Calculated properties

half-Heusler TiNiGe, uniaxial strain ε = +1.6% along [111]
functional: PBEsol
hole mass (harmonic mean over directions): 0.871 m_e
energy relative to the unstrained cell: 2.715 meV/atom
uniaxial stress, positive in tension: 3.847 GPa

Mg2FeO4 (Cmmm), 120° spiral magnetic order
functional: PBEsol
density of states within about 0.4 eV of the Fermi level: 0.469 states/eV per atom
largest spin moment on one atom: 1.749 μB